First-principles data

WMoC (space group P21212) / PET-OMat-S (machine-learned potential) / V/N 12.6 Å³/atom
LaIrGe3 (space group I4mm), Ga substituting for Ge (4-fold site), 16.7% Ga / DFT-PBEsol / average DOS within approximately ±0.4 eV of the Fermi level 0.315 states/eV per atom